First-principles data

Crystal  Space group  Method  Lattice constant a [Å]  Lattice constant c [Å]  experimental value
Lu  P6₃/mmc  AM05  3.459  5.380  a = 3.505, c = 5.549 Å (hcp, 297 K)